Computed values

BeCdO4Zn2 in I-42m was studied in r2SCAN+rVV10, where its enthalpy of formation equals -1.8 eV/atom.

Within DFT-PBEsol, Ta3Au2 in I4/mmm is found to have an enthalpy of formation of -0.2 eV/atom.

Within DFT-PBEsol, AlNbNiRu in F-43m is found to have an enthalpy of formation of -0.4 eV/atom.

AgCaIn5 in P4/mmm was studied in optPBE-vdW, where its enthalpy of formation equals -0.2 eV/atom.

Within DFT-HSE06, Ge4O9Zn in C2 is found to have an enthalpy of formation of -1.6 eV/atom.

Within BEEF-vdW, BaPb3Se4 in Cmmm is found to have an enthalpy of formation of -1.0 eV/atom.

Within OFR2, Cu4HfIn2Ti in P4/mmm is found to have an enthalpy of formation of -0.2 eV/atom.

Within DFT-HSE06, CSnTiZr in P63mc is found to have an enthalpy of formation of -0.9 eV/atom.